Computed values

orthorhombic V2IrRh5 intermetallic (Amm2)
functional: RPA@r2SCAN
formation enthalpy: -0.44 eV per atom

MoCr (Pm-3m)
functional: DFT-r2SCAN
formation enthalpy: 0.18 eV per atom

rhombohedral Zr2GaC (zirconium gallium carbide) (R3m)
functional: PET-OMat-S (machine-learned potential)
formation enthalpy: -0.76 eV per atom

orthorhombic Ni2In5Au3Ag2 intermetallic (Imm2)
functional: PET-OMat-S (machine-learned potential)
formation enthalpy: -0.06 eV per atom

FrAsH (C2/m)
functional: DFT-r2SCAN
formation enthalpy: -0.37 eV per atom

Rh5Al (Cmmm)
functional: BEEF-vdW
remark: doubtful: it includes the strain energy of another functional's geometry
formation enthalpy: -0.30 eV per atom

Cu3O (P-31m)
functional: DFT-r2SCAN
formation enthalpy: -0.27 eV per atom

tetragonal CaPd4In2 intermetallic (I4/mcm)
functional: DFT-HSE06
remark: doubtful: it includes the strain energy of another functional's geometry
formation enthalpy: -0.77 eV per atom

rhombohedral Ca6 Ge1 N6 Si1 (R3)
functional: vdW-DF3-opt2
formation enthalpy: -1.16 eV per atom

monoclinic Mo2 Re1 S1 Se5 (Cm), 2D form, 1-layer slab
functional: rVV10
formation enthalpy: -0.37 eV per atom

orthorhombic BaRu2O6 (barium ruthenium oxide) (Pbam)
functional: DFT-HSE06
remark: doubtful: it includes the strain energy of another functional's geometry
formation enthalpy: -1.23 eV per atom

In3AlSb4 (Amm2)
functional: PET-OMAD-S (machine-learned potential)
formation enthalpy: -0.08 eV per atom